DFT results

compound, case, theory, remark, "E_ads − E_ads(clean surface), positive if weaker [eV]"
COOH adsorbed on Ru(0001) precovered with 3.1 Me-amd per nm², "1.59 nm² cell, Me-amd: N,N'-dimethylacetamidinate", optB88-vdW//rev-vdW-DF2, the same calculation in rev-vdW-DF2 missed its lab check on clean surfaces; the clean surface's cell may differ in width, 0.16
H2O adsorbed on Ir(111) precovered with 1.9 hfac per nm², "1.61 nm² cell, hfac: hexafluoroacetylacetonate", RPBE//rev-vdW-DF2, "the same calculation in rev-vdW-DF2 missed its lab check on clean surfaces; the layer rearranges into a higher form than its reference, and a lower one may exist; the clean surface's cell may differ in width", 0.20
"H adatom on (CH₃)₃CN-precovered (2.4 per nm²), Si-terminated tetragonal MoSi₂(112)", 1.65 nm² of surface per periodic cell, RPBE//rev-vdW-DF2, the same calculation in rev-vdW-DF2 missed its lab check on clean surfaces; the clean surface's cell may differ in width, -0.02
SiH4 adsorbed on Si-terminated Mo3Si(110) precovered with 17.7 F per nm², 1.35 nm² cell, RPBE//rev-vdW-DF2, the same calculation in rev-vdW-DF2 missed its lab check on clean surfaces; the surface itself rearranges; it may split as it lands; it binds differently on the clean surface, 0.91